Task: estimate the LAK on r²SCAN geometries result for an H atom (neighbours Zn at 1.65 Å (which has 3 O), In at 2.04 Å (5 O); nearest O at 2.54 and 2.66 Å) at interstitial H (charge -1; as H on metal; nearest metals Zn at 1.7 Å, In at 2.0 Å, Zn at 2.4 Å, Zn at 3.1 Å and Ga at 3.3 Å) in amorphous mixed oxide of indium, gallium and zinc in the atomic proportions 1:1:4 (remark: such values missed their lab check, which had only other elements; a learned potential made the glass; usually not the lowest form at this charge).
Answer: ²H quadrupolar coupling constant (C_Q) 0.055 MHz and EFG asymmetry parameter η 0.40

Q: What does rev-vdW-DF2 give for an adlayer of acac on Ni/Si-terminated NiSi(111) (1.54 nm² cell, acac: acetylacetonate)?
A: The WF at 2.6 per nm² is 3.74 eV and the Bader net charge per adsorbed species (mean) at 2.6/nm² is -2.09 e.

Q: What does HISS give for an interstitial O2 molecule in amorphous In-Zn oxide (In:Zn = 1:3) (mean over sites beside voids, Fermi level at the conduction band minimum, against O2 gas) (remark: a learned potential made the glass; not checked against measurements, and a related check on crystals missed; without dispersion)?
A: The E_form, charge state 0 is 1.58 eV, the E_form, charge state -1 is 0.31 eV and the E_form, charge state -2 is -0.46 eV.

Q: What does ωB97M-V/SMD//B3LYP-D4 give for TS2 of the aqueous Si(OH)3-OSiH3 + H2O reaction (Si–O cleavage, cluster model of SiO2) (2 further explicit waters, in pure water, associative path; at this point: Si-O breaks and 3 H transfers)?
A: The Wiberg bond order (WBO) of the silicon–oxygen bond to the leaving group is 0.49, the intrinsic atomic orbital (IAO) charge on the Si center is 1.86 e and the charge of the departing O atom in the intrinsic atomic orbital basis is -1.00 e.

Q: What does ωB97X-D3(BJ) give for gaseous Ca(allyl)⁻ (singlet, anion of: (allyl)calcium)?
A: The ZPE is 1.844 eV.

Task: estimate the DD-RSH-CAM result for substitutional Cd on the Si site (Cd_Si) in 3C-SiC (F-43m, no. 216).
Answer: (1+/0) thermodynamic transition level above the valence band edge 0.80 eV, (1+/0) thermodynamic transition level below the conduction band edge 1.65 eV, (0/1-) thermodynamic transition level above the valence band edge 1.21 eV, (0/1-) thermodynamic transition level below the conduction band edge 1.23 eV, (1-/2-) thermodynamic transition level above the valence band edge 1.66 eV and (1-/2-) thermodynamic transition level below the conduction band edge 0.78 eV

Q: What does PBE0-D3(BJ)//ωB97X-D3(BJ) give for the gas-phase dissociation In(NMe3) → In + NMe3 (remark: not checked against measurements)?
A: The bond dissociation energy at 0 K is 0.41 eV.

Task: estimate the DD-RSH-CAM result for substitutional K on the Al site (K_Al) in zinc-blende AlAs (F-43m, no. 216) (remark: not converged with the cell's size).
Answer: zero-phonon energy for electron capture at a centre of charge 0 1.26 eV, relaxation energy for electron capture in charge state 0 0.53 eV, mean phonon energy ħω for electron capture at q = 0 26 meV, Huang–Rhys factor (lower bound) for electron capture in the 0 charge state 20.4, classical energy barrier to non-radiative electron capture by the defect in charge state 0 0.25 eV and free-to-bound emission peak (radiative electron capture, initial q = 0) 0.72 eV

Task: estimate the r²SCAN-D4//ωB97X-D3(BJ) result for the gas-phase dissociative ionization e⁻ + HfCp(NH2)3 → Hf(NH2)3 + Cp⁺ + 2 e⁻ (remark: not checked against measurements).
Answer: 0 K thermochemical threshold energy 12.31 eV

Task: estimate the transition-state theory on HSE06-D3(BJ)//r²SCAN+rVV10 result for H2O adsorbed on a full inhibitor layer of (dimethylamino)trimethylsilane (bound by SiMe3(NMe2) + H* → SiC3H9* + C2H7N; 0.7 per nm²) on methylated a-SiO2 slab modeling SiOCH, bearing 2.8 Si-CH3 groups and 1.4 OH groups per nm² (at a gas pressure of 10 Pa, in a 1.45 nm² simulation cell) (remark: r2SCAN+rVV10 missed its lab check on layers' densities and losses; one patch of a glass that a learned potential made; the slab may have a lower form).
Answer: log10 θ_mol,eq (fractional, non-reactive) at 250 °C -7.9

Task: estimate the DFT (r2SCAN) result for the titanium adatom on the mixed silicon–titanium termination of FeB-type TiSi(001) (bulk-truncated surface, most stable termination) (remark: not checked against measurements; its lowest form is Ti on Si's site plus Si adatom; may include the magnetism of the slab's underside; uses lower magnetic states in which it wasn't relaxed; this ideal face wouldn't be stable in equilibrium).
Answer: hop-rate prefactor along [010] (Vineyard, harmonic approximation) 2.5 THz and imaginary frequency at the top of the migration barrier along [010], given as a positive number 0.8 THz

Q: What does DFT-LDA give for HfO2 + 18.8 at.% Sc (cation basis), orthorhombic Pbca, antipolar, with 4.69% of O sites empty to balance the dopant charge (zero pressure, one Hf26Sc6O61 SQS) (remark: not checked against measurements; the polar phase is strongly distorted; a more distorted form of the stress-free polar phase is lower)?
A: The total energy relative to the ferroelectric orthorhombic phase (Pca21) is -7.9 meV per formula unit.

Q: What does PBEsol + Boltzmann transport with a constant mean free path give for Li2CuAs (P63/mmc) (r2SCAN structure) (remark: the same calculation in r2SCAN missed its lab check; so anisotropic that a polycrystal's value can lie far from the mean)?
A: The 295 K Hall concentration (unsigned, from the mean Hall coefficient) is 1.29 ×10²² cm⁻³ and the Hall mobility μH at 295 K per nanometer of mean free path is 0.984 cm² V⁻¹ s⁻¹.

Task: estimate the HSE06 on r²SCAN geometries result for a Ga atom (bonded to 4 O at 1.84 to 1.91 Å) in melt-quenched amorphous InGaZnO4 (quench rate 270 K/ps) (quenched, defect-free, sample ID 5) (remark: such values missed their lab check; a learned potential made the glass).
Answer: ⁷¹Ga NMR quadrupolar coupling parameter C_Q 18.7 MHz

Q: What does RPBE//rev-vdW-DF2 give for the reaction TiBr* → Ti* + Br* on Si-terminated C54-TiSi2(111) precovered with 8.8 Si per nm² (1.36 nm² cell) (remark: this method puts whole depositions too far uphill)?
A: The energy of reaction with all species adsorbed separately is 0.82 eV.

Task: estimate the ωB97M-V//ωB97X-D3(BJ) result for the gas-phase dissociation Hf(OEt)3⁺ → Hf(OEt)2 + OEt⁺ (rearranged) (remark: not checked against measurements).
Answer: dissociation energy at 0 K 5.20 eV

Q: What does DFT (PBEsol) give for P21/c HfO2 co-doped with 12.5% Y and 6.25% Si on the cation sublattice, charge-compensated by vacancies on 3.12% of O sites (zero pressure, one Hf26Y4Si2O62 SQS) (remark: not checked against measurements)?
A: The smallest of the three pseudocubic lattice parameters is 5.182 Å, the intermediate pseudocubic lattice parameter is 5.191 Å and the longest edge of the pseudocubic cell is 5.276 Å.

Task: estimate the DFT (PBEsol) result for one Mo adatom on 0.25 ML C/Ru(0001) (remark: the same calculation in r2SCAN+rVV10 missed its lab check on metal adatoms; the added element's arrangement is assumed).
Answer: adsorption energy relative to the free atom (negative = bound) -5.793 eV

Task: estimate the r²SCAN+rVV10 result for an isolated slab with 8 metal-atom layers built from bulk P42/nmc ZrO2 in the (100) orientation (Miller indices referred to a 3.6 × 3.6 × 5.2 Å cell, NH substituted for O, 3 per 37 Å² surface cell on each side) (remark: not checked against measurements; it may have no barrier to the lower form; sensitive to the arrangement of H; only metastable; the k-mesh can miss a band edge).
Answer: IE (higher-E_vac face) 4.85 eV, depth of the valence band maximum below the lower of the two surface vacuum levels 4.76 eV, electron affinity (E_vac − EC), higher-E_vac face 1.22 eV, electron affinity (E_vac − EC), lower-E_vac surface 1.13 eV and calculated electronic band gap (counting any surface states) 3.63 eV

Task: estimate the B2GP-PLYP-D3(BJ)//ωB97X-D3(BJ) result for electron-impact ion-pair formation from gas-phase GeCl3(NSi2H6) giving GeCl2(NSi2H6)⁺ and Cl⁻ (remark: not checked against measurements).
Answer: 0 K thermochemical threshold energy 7.84 eV

Q: What does r²SCAN+rVV10 give for MgCp2 adsorbed on bare Rh(111) (non-dissociative adsorption, θ = 1.01 nm⁻²) (remark: this method missed its lab check; partly dissociated, with a bond stretched by over 18%; at best metastable, as a reacted form is lower in r2SCAN+rVV10)?
A: The Ead (negative values indicate attraction to the surface) is -2.68 eV.

Q: What does transition-state theory on RPBE//r²SCAN+rVV10 give for the reaction H* + H* → H2(g) (recombinative desorption) at two top atoms that surface each other across a trough (Si-H and Si-H) on hydrogen-passivated silicon (110) surface (A = 1.25 nm² per surface cell) (remark: r2SCAN+rVV10 missed its lab check on barriers)?
A: The lg(k/s⁻¹) at 400 °C is -2.4, the lg(k/s⁻¹) at 600 °C is 1.5, the lg(k/s⁻¹) at 800 °C is 4.0 and the lg(k/s⁻¹) at 1000 °C is 5.7.

Q: What does DFT (r2SCAN) give for Fe substituting for Zr at the I2 intrinsic stacking fault on (0001) in Zr (P6_3/mmc, no. 194)?
A: The dNN(Fe), site closest to fault plane is 3.114 Å, the Fe nearest-neighbour distance far from the fault plane is 3.108 Å and the defect relaxation volume away from the fault, in the bulk-like region is -11.0 Å^3.

Task: estimate the r²SCAN+rVV10 result for initially bare InP(110), after adsorbing 5.4 Cl per nm² (1.47 nm² cell) (remark: a rebuilt layer, which a real surface needn't reach; from a provisional projection).
Answer: mean ICOHP of the intact In–P back bonds before modification, for surface In bonded to 1 Cl of the added atoms -4.67 eV and ICOHP_avg,after of retained In–P back bonds for surface In coordinated by 1 added Cl -4.37 eV

Q: What does LAK + Boltzmann transport with a constant relaxation time give for ZrCu2Zn (Fm-3m) (r2SCAN structure) (remark: the same calculation in r2SCAN missed its lab check on Hall coefficients for a constant mean free path)?
A: The ordinary RH (295 K, B → 0) is 0.975 ×10⁻¹⁰ m³/C.

Q: What does HSE06 on r²SCAN geometries give for an In atom (bonded to 6 O; 3.91 Å from the defect) at interstitial H (charge +1; as a hydroxyl; nearest metals In at 2.3 Å, In at 2.5 Å, In at 2.6 Å, Ga at 2.6 Å and In at 3.2 Å) in amorphous mixed oxide of indium, gallium and zinc in the atomic proportions 5:1:3 (remark: such values missed their lab check, which had only other elements; a learned potential made the glass)?
A: The ¹¹⁵In C_Q is -108 MHz.

Q: What does ωB97M-V//ωB97X-D3(BJ) give for the gas-phase dissociation ZrCpF2 → ZrCpF + F (remark: not checked against measurements)?
A: The bond dissociation energy at 0 K is 6.75 eV.

Task: estimate the r²SCAN+rVV10//rev-vdW-DF2 result for the reaction Al(hfac)(CH3)2* → Al(CH3)2* + hfac* on Al-terminated θ-CuAl2(001) (hfac: hexafluoroacetylacetonate) (remark: this method puts whole depositions too far uphill; the surface itself rearranges).
Answer: energy of reaction with all species adsorbed separately 0.34 eV

Task: estimate the r²SCAN-D4//PBE0-D3(BJ) result for the gas-phase reaction Ti(OtBu)4 + NH3 → Ti(NH2)(OtBu)3 + tBuOH (remark: not checked against measurements).
Answer: 298 K reaction enthalpy 77.1 kJ/mol

Q: What does HSE06 + transition-state theory with a kT/h prefactor give for regular Ga-O bonding site near the all-amorphous interface of Al2O3 on InGa3Zn2O8 (0.9 Å into the amorphous InGa3Zn2O8 from interface 2, total charge 0, reaction: Ga-O + H2O → Ga-OH + H-O) (remark: one path at one site in one model; not checked against measurements)?
A: The log10 of the ZPE-corrected reverse rate constant in s⁻¹ at 125 °C is 3.1 and the log10 of the ZPE-corrected reverse rate constant in s⁻¹ at 400 °C is 7.3.

Task: estimate the B2GP-PLYP-D3(BJ)//ωB97X-D3(BJ) result for the gas-phase dissociative ionization e⁻ + SiCp → Si + Cp⁺ + 2 e⁻ (remark: not checked against measurements).
Answer: 0 K thermochemical threshold energy 11.24 eV

Q: What does B2GP-PLYP-D3(BJ)//ωB97X-D3(BJ) give for the gas-phase dissociative ionization e⁻ + SnMe3(O2CH) → SnMe2(O2CH) + CH3⁺ + 2 e⁻ (remark: not checked against measurements)?
A: The 0 K thermochemical threshold energy is 12.71 eV.